{"formula": "ScV₂B₆", "sg": "P6/mmm, #191", "case": "P6/mmm configuration, 42% heteroatomic pairs", "xc": "HSE06 hybrid DFT", "remark": "doubtful: it includes the strain energy of another functional's geometry", "formation energy from the elements [eV atom⁻¹]": -0.86}